Simulation summary

HSE06 on r2SCAN geometries run on a-InGaZnO₄ cooled at a rate of 3 × 10¹² K/s, 24 Zn atoms, pristine structure from quench run 6 (remark: such values missed their lab check; a learned potential made the glass) finished: mean absolute C_Q(⁶⁷Zn) (all sites) = 21.6 MHz, mean absolute ⁶⁷Zn quadrupolar coupling constant C_Q over the 16 sites coordinated by 4 O atoms = 21.7 MHz, mean absolute ⁶⁷Zn quadrupolar coupling constant C_Q over the 7 sites coordinated by 5 O atoms = 16.8 MHz